Simulation summary

We ran TASK on r²SCAN geometries on cubic SiC (3C, F-43m) with 3.12% of the carbon atoms replaced by arsenic (1.5×10²¹ cm⁻³) (neutral dopants in a periodic supercell, undoped r2SCAN lattice parameters, without SOC) (remark: not checked against measurements) and found that its ΔE_V on doping (host-core aligned) is 0.058 eV, its fraction of spectral weight preserved at the valence band edge is 91 %, its projection of the VBM state onto As is 7.4 %, its shift of the conduction band minimum on doping, referenced to the host atomic cores is -0.138 eV, its retained spectral weight at the conduction band minimum (CBM) is 99 % and its atom-projected weight of As at the conduction band edge E_C is 2.4 %.

We ran PBEsol + Landauer transport on C at the Σ9 symmetric tilt GB in bcc Mo with boundary plane (114) and tilt axis [1-10] (solute in interstitial positions, 2.37 per nm² of boundary area) (remark: the same calculation in r2SCAN missed its lab check on pure metals' clean boundaries) and found that its solute-induced increase in specific grain boundary resistance is 0.079 fΩ m², its RA product is 0.921 fΩ m², its average probability of electron reflection is 53.8 % and its Landauer G/A is 0.5849 ×10¹⁵ S/m².

We ran LAK on r²SCAN geometries on an In atom (bonded to 6 O; 3.28 Å from the defect) at an O vacancy holding one H (charge -1; as H on metal; the missing O was bonded to 1 In, 2 Ga and 1 Zn; nearest metals Ga at 1.8 Å, In at 2.0 Å, In at 2.2 Å, Zn at 2.5 Å and In at 3.2 Å) in a-In–Ga–Zn–O with cation ratio In:Ga:Zn = 1:2:1 (remark: such values missed their lab check, which had only other elements; a learned potential made the glass; the structure isn't a minimum in HSE06; metals trap two of the electrons, and in HSE06 such forms are almost never as stable as charge +1) and found that its nuclear quadrupole interaction constant C_Q(¹¹⁵In) is -274 MHz.

We ran rev-vdW-DF2 on r²SCAN+rVV10 geometries on a single Re adatom on suspended graphene with a tetravacancy made by removing one C atom and its three neighbours, each of its 6 edge atoms terminated by one H (remark: the same calculation in r2SCAN+rVV10 missed its lab check; a lower state that displaces an atom of the sheet isn't counted) and found that its energy at the most stable site relative to an adatom on the pristine sheet is -2.07 eV.

We ran HISS on V_O near the a-Al2O3/a-InGa3Zn2O8 interface (1.7 Å into the amorphous InGa3Zn2O8 from interface 2, total charge +1, reaction: H in the O vacancy → the vacancy + H on a nearby anion) (remark: one path at one site in one model; an end point may not be fully relaxed; not checked against measurements) and found that its forward barrier height is 1.93 eV.

When the etch step (*Si)GeF3 + *Si-F → *Si + *Si + GeF4(g) (GeF4 leaving, with a neighbour's F; once the site has reacted with 2 F2; Ge in place of the reacting Si atom) on Si(100)-(2×1), with one F on each dimer atom (1.18 nm² cell) is calculated with transition-state theory on RPBE//r²SCAN+rVV10 (remark: r2SCAN+rVV10 missed its lab check on barriers), the log10 of the rate constant of the barrier-crossing step at 25 °C, with k in s⁻¹ is -19.0, the log10 of the rate constant of the barrier-crossing step at 250 °C, with k in s⁻¹ is -4.9 and the log10 of the rate constant of the barrier-crossing step at 600 °C, with k in s⁻¹ is 2.5.

We ran r²SCAN+rVV10 on a free-standing (110) film of 12 cation layers cut from rock salt (Fm-3m) AlN (bare) (remark: not checked against measurements) and found that its layer-resolved ECoN averaged over both slab faces, cation layer 1 from the surface is 3.9, its layer-resolved ECoN averaged over both slab faces, cation layer 2 from the surface is 5.8, its layer-resolved ECoN averaged over both slab faces, cation layer 3 from the surface is 6.0, its layer-resolved ECoN averaged over both slab faces, cation layer 4 from the surface is 6.0, its layer-resolved ECoN averaged over both slab faces, cation layer 5 from the surface is 6.0 and its layer-resolved ECoN averaged over both slab faces, cation layer 6 from the surface is 6.0.

When the gas-phase reaction PMe2I → PMe2 + I is calculated with ωB97M-V//PBE0-D3(BJ), the BDE at 298 K is 221.5 kJ/mol, the reaction Gibbs energy, Δ_rG, at T = 298 K and p = 1 bar is 182 kJ/mol, the reaction Gibbs energy, Δ_rG, at T = 500 K and p = 1 bar is 156 kJ/mol and the reaction Gibbs energy, Δ_rG, at T = 700 K and p = 1 bar is 130 kJ/mol.

We ran a collision-limit estimate on ωB97M-V//PBE0-D3(BJ) on the gas-phase reaction GeMe3(NEt2) → GeMe3 + NEt2 (remark: not checked against measurements) and found that its log₁₀ of the upper-bound high-pressure-limit rate coefficient in s⁻¹ at 200 °C is -14.4, its log₁₀ of the upper-bound high-pressure-limit rate coefficient in s⁻¹ at 300 °C is -8.5 and its log₁₀ of the upper-bound high-pressure-limit rate coefficient in s⁻¹ at 400 °C is -4.3.

When dicobalt hexacarbonyl tert-butylacetylene adsorbed on 4H-SiC(0001), with one H on each top Si atom (associative (non-dissociative) adsorption at 0.64 nm⁻²) is calculated with ωB97M-V//r²SCAN+rVV10 (remark: not checked against measurements), the binding energy to the surface (negative if bound) is -0.76 eV.

We ran DD-PBE0 on HSE06 geometries on N incorporated on the O sublattice paired with the O vacancy (NO–VO) in m-zirconium(IV) oxide (charge 0, spin 1/2, on the O site with 4 Zr at a mean 2.21 Å and the O site with 3 Zr at a mean 2.09 Å, about C1 symmetry, nucleus: Zr with 6 O at 2.04 to 2.27 Å, with the most spin) (remark: hardly checked against measurements for such a metal; the orbital term is left out, and may be large; the isotropic part lacks core polarization) and found that its ⁹¹Zr anisotropic hyperfine coupling constant b (A∥ = a + 2b) is -14.4 MHz.

We ran rev-vdW-DF2 on one Zn atom filling a monovacancy 2.2 Å beneath the Rh(111) surface (remark: this method missed its lab check on pure metals) and found that its formation energy of substitutional Zn on the Rh site (referenced to the elemental solids) is -0.53 eV and its E_segr from a like site at 4.3 Å depth to this site (negative if exothermic) is -0.30 eV.

When the gas-phase abstraction RhH(CO)4 + H → Rh(CO)4 + H2 is calculated with transition-state theory with Eckart tunneling on CCSD(T)//ωB97X-D3(BJ) (remark: not checked against measurements; its basis overbinds saddles with such heavy atoms, so the barrier is probably too low), the log10 rate constant (cm3 molecule-1 s-1, 100 °C, high-P limit) is -10.6, the log10 rate constant (cm3 molecule-1 s-1, 200 °C, high-P limit) is -10.5, the log10 rate constant (cm3 molecule-1 s-1, 300 °C, high-P limit) is -10.4 and the log10 rate constant (cm3 molecule-1 s-1, 400 °C, high-P limit) is -10.3.

We ran rev-vdW-DF2 on the reaction Ru(CH2CHCH2)2(cod)* + O* → Ru(CH2CHCH2)(cod)* + CH2CHCH2O* on Ru(0001) (cod: 1,5-cyclooctadiene) (remark: this method puts whole depositions too far uphill) and found that its reaction energy with each species adsorbed separately is -1.42 eV.

When the gas-phase dissociative electron attachment e⁻ + Ru(allyl)Cl(CO)3 → RuCl(CO)3 + allyl⁻ is calculated with ωB97M-V//ωB97X-D3(BJ) (remark: not checked against measurements), the thermochemical threshold E_th(0 K) is 2.07 eV.

We ran HSE on Ge incorporated on the Si sublattice (GeSi) in beta-trisilicon tetranitride (ground-state structure at each charge state q) (remark: not checked against measurements) and found that its ε(0/-2) − E_VBM at ΔV/V = -1.5% (hydrostatic) is 4.761 eV, its ε(0/-2) − E_VBM at ΔV/V = +1.5% (hydrostatic) is 4.703 eV, its Fermi level above E_V at which the stable charge state changes between 0 and -2, with -2% biaxial strain in the (001) plane is 4.843 eV, its Fermi level above E_V at which the stable charge state changes between 0 and -2, with +2% biaxial strain in the (001) plane is 4.560 eV, its thermodynamic transition level (0/-2) relative to the valence band maximum, uniaxial stress along [100] giving -1% strain, energetically preferred orientation is 4.708 eV and its thermodynamic transition level (0/-2) relative to the valence band maximum, uniaxial stress along [100] giving +1% strain, energetically preferred orientation is 4.672 eV.

When gaseous YCl3(OMe2)⁺ (doublet, cation of: trichloro(dimethyl ether)yttrium) is calculated with ωB97X-D3(BJ), the highest Cl Hirshfeld spin population is 0.50 and the Hirshfeld spin population on the dimethyl ether ligand is 0.00.

We ran transition-state theory on rev-vdW-DF2//r²SCAN+rVV10 on the etch step (*O)2Si(OH)2 + HF(g) → (*O)SiF(OH)2 + *OH (HF breaking the Si-O back bond, with a neighbouring group of the surface as the proton's relay) on α-quartz SiO2(0001) with 9.7 Q2 silanols (OH groups) per nm² (1.44 nm² surface cell) (remark: r2SCAN+rVV10 missed its lab check on barriers; a higher saddle may lie on the way) and found that its log10 r (r in s⁻¹ per free site) from the gas phase at 1 Torr, 25 °C is -18.5, its log10 r (r in s⁻¹ per free site) from the gas phase at 1 Torr, 250 °C is -9.8, its log10 r (r in s⁻¹ per free site) from the gas phase at 1 Torr, 600 °C is -5.1, its log10 of the rate constant (s⁻¹) from the adsorbed state at 25 °C is -17.0, its log10 of the rate constant (s⁻¹) from the adsorbed state at 250 °C is -4.6 and its log10 of the rate constant (s⁻¹) from the adsorbed state at 600 °C is 2.1.

We ran rev-vdW-DF2 on Mo((CH3)3CN)2(HN(CH3)2)(NH2) adsorbed on Mo/N-terminated β-Mo2N(001) (remark: the program warned about an electronic state) and found that its total net Bader charge summed over the adsorbate atoms is -0.90 e, its adsorbate-induced work function change, one adsorbate per 1.62 nm² is -1.29 eV and its maximum harmonic vibrational wavenumber of the adsorbate is 3406 1/cm.

We ran r²SCAN on V_Ga–3H near the a-HfO2/a-InGa3Zn2O8 interface (3.0 Å into the a-InGa3Zn2O8 from interface 1) (remark: one site in one model; includes a wider rearrangement of the stack; not checked against measurements) and found that its energy required to remove 3 H as free atoms, with the charge staying at 0 is 12.44 eV, its E_bind(3 H) referenced to free atoms, positive for binding, at E_F = midgap of a-InGa3Zn2O8 is 12.44 eV and its E_bind(3 H) referenced to free atoms, positive for binding, at E_F = E_C of a-InGa3Zn2O8 is 11.17 eV.

We ran DFT-LDA on Hf0.5Zr0.5O2 (polar orthorhombic Pca2₁) doped with Sc on 6.25% of the cation sublattice and charge-balanced by vacancies on 1.56% of O sites (ε = +1% (biaxial), (111) film, Hf15Zr15Sc2O63 SQS supercell, uniform P reversal, oxygen moving across the cation planes via a Pbcm structure) (remark: not checked against measurements) and found that its activation barrier for ferroelectric switching is 157.0 meV per formula unit, its energy of the polarization-reversed state with respect to the starting state, for a fixed dopant arrangement is -1.1 meV per formula unit and its P_sp (half the switching charge along c) is 67.6 μC/cm².

When bond scission in a free Ni(CO)2 molecule to form Ni(CO) and CO is calculated with r²SCAN-D4//ωB97X-D3(BJ) (remark: not checked against measurements), the energy required to break the bond at T = 0 K is 2.28 eV.

We ran HSE06 (partly with r²SCAN force constants) + T-matrix and Boltzmann transport on S on As's site in zinc-blende AlAs (space group F-43m) (charge +1, no free-carrier scattering, 1e20 defects/cm³, 300 K, relaxation-time approximation) (remark: the same calculation in r2SCAN missed its lab check on dopants that give free carriers; the defect's scattering is probably a little low) and found that its upper cutoff frequency for 50% of the cumulative phonon thermal conductivity is 2.0 THz and its phonon mean free path at 50% cumulative thermal conductivity is 390 nm.

When gadolinium and titanium co-doped monoclinic ZrO2 (P21/c) on 6.25% and 3.12% of cation sites respectively, with 1.56% of O sites vacant for charge compensation (zero external stress, random alloy modelled by one Zr29Gd2TiO63 SQS) is calculated with r²SCAN+rVV10 (remark: not checked against measurements), the energy difference from the polar Pca2_1 phase, E − E(Pca2_1) is -29.2 meV per formula unit.